DFT results

Crystal, Symmetry, Functional, Volume [Å³ per atom]
Y3Ir2Au, "P4/mmm, no. 123", DFT-LDA, 19.9